Computed values

elpasolite Cs₂NaYbF₆ / SevenNet-0 (machine-learned potential) / isotropic aggregate V_P: 3.240 km/s / transverse sound velocity v_t of the polycrystalline aggregate: 1.739 km/s / elastic-constant Debye temperature T_D: 215.7 K
Ag₅Se₂Cl (#12) / DFT-r2SCAN / computed smallest direct gap: 1.789 eV